First-principles data

## TaAlPb2O6 in #225, Ti-on-Al substitution (Ti_Al), on 1 of 4 sublattice sites
PBEsol results
remark: doubtful
total spin magnetic moment of the cell: 0.111 μ_B
largest local spin magnetic moment μ_spin: 0.056 μ_B

## LiK2BO3 in #5, neutral interstitial H atom (H_i), periodic cell with 28 atoms
optB88-vdW results
total spin magnetic moment of the cell: 1 μ_B
largest local spin magnetic moment μ_spin: 0.442 μ_B

## BiSrCs in #129, In-on-Sr substitution (In_Sr), on 1 of 8 sublattice sites
SOGGA11 results
remark: doubtful
total spin magnetic moment of the cell: 0.136 μ_B
largest local spin magnetic moment μ_spin: 0.016 μ_B

## VTiO3 in #155, neutral Ti on the vanadium site (Ti_V), periodic cell with 40 atoms
LDA+U results
total spin magnetic moment of the cell: 1 μ_B
largest local spin magnetic moment μ_spin: 2.282 μ_B